| Compound | Case | Functional | Energy of the S = 3/2 state relative to the S = 1/2 state [kJ/mol] |
|---|---|---|---|
| gaseous V(C9H18N)4 (C9H18N has SMILES CC(C)(C)C(=[N-])C(C)(C)C) | from the crystal with space group Pnna, 4 formula units per primitive cell | r2SCAN on an unrelaxed geometry taken from a crystal | 231 |